Simulation summary

Within r2SCAN, Au4Cd2Sr(101) (space group I4/mmm, No. 139) is found to have a work function φ of 4.40 eV.

Within r2SCAN, the (130) surface plane of ditantalum silicide (Ta2Si) (space group Fddd, No. 70) is found to have a work function φ of 4.46 eV.

Within r2SCAN, CoGe4Mn(114) (space group I4/m, No. 87) is found to have a work function φ of 4.43 eV.

Bi2Pd3Te2(001) (space group C2/m, No. 12) was studied in r2SCAN, where its work function φ equals 4.59 eV.